Simulation summary

With PBEsol, we obtain for InAlO₃ [R32, #155] a calculated electronic band gap of 2.5 eV.
With PBE, we obtain for Hf2ZrSiO8 [Pmm2] a calculated electronic band gap of 1.7 eV.
Calculations on ordered In₀.₅Ga₀.₅Se [P4/mmm, #123] with PET-OMAD-S (machine-learned potential) yield a softest optical mode frequency at q = 0 (negative if unstable) of 42.87 1/cm.
With PBE, we obtain for cubic GaN ((001)-plane biaxial strain: +2.4%) a calculated electronic band gap of 1.5 eV. Measurements on unstrained GaN (zincblende, F-43m) find a band gap of 3.3 eV (low temperature).
With revPBE, we obtain for B20 PtAl [P2₁3, #198] (remark: doubtful) a density of states within about 0.2 eV of the Fermi energy of 0.172 states/eV per atom.
With PET-OMat-S (machine-learned potential), we obtain for CsPbBr₂I [Imma, #74] (Imma site ordering) a ΔE relative to the P4/mmm configuration of 0.474 meV atom⁻¹.
With PBEsol, we obtain for Lu₂MnS₄ [Fd3̄m, #227] a magnetic moment per atom of 0.7 μ_B/atom.
Calculations on ordered MgS₀.₅Se₀.₅ [P4̄m2, #115] with LDA yield a softest optical mode frequency at q = 0 (negative if unstable) of 96.88 1/cm.
Calculations on Ga₅ScN₆ [R3, #146] (at the lattice parameters of Ga₅AlN₆) with LDA yield a calculated electronic band gap of 2.8 eV.
Calculations on LuCuNBr [P3m1] (on the lattice of LuCuNI) with PBEsol (remark: doubtful) yield an avg. NN distance at the Br site (3 neighbors) of 2.757 Å.
With PBE, we obtain for Ru₄PtCu₄Al₃ [Cm, #8] ((001)-plane biaxial strain: +2%) a longest Pt bond length in the first coordination shell of 2.610 Å and an out-of-plane strain normal to (001) of -2.246 %.
Calculations on AlB₂N₃ [P6₃/mcm, #193] with rev-vdW-DF2 (remark: without LO-TO splitting) yield a top zone-centre optical mode of 1188 1/cm.
Calculations on rutile HfO₂ with r2SCAN yield a ρ_calc of 9.399 g cm⁻³, a mean nearest-neighbour distance of 2.078 Å, a lattice parameter a of 4.816 Å, a c-axis length of 3.206 Å and an avg. NN distance at the Hf site (6 neighbors) of 2.080 Å. Experiment gives HfO2 (phase not stated) a density of 10.108 g/cm³ (X-ray diffraction).
With PET-OMat-S (machine-learned potential), we obtain for Mn₃S₂Se [I4̄m2, #119] (remark: not the ground state) a VRH shear modulus G of 18.60 GPa, a VRH-averaged elastic modulus E of 49.78 GPa, an elastic stiffness constant C11 of 82.26 GPa, an elastic stiffness constant C12 of 27.15 GPa, an elastic stiffness constant C13 of 44.23 GPa and an elastic stiffness constant C33 of 66.54 GPa.
Calculations on InGaO₃ II (+1% [0001] uniaxial strain) with HSE06@PBE yield a calculated E_g^dir of 3.332 eV. When unstrained InGaO3 (β-Ga2O3 type, C2/m) is measured, the band gap is 3.3 eV (approximate).
Calculations on HoNiAs₂ [P4/nmm, #129] with PBE yield a lattice parameter a of 3.951 Å and a c-axis length of 9.323 Å.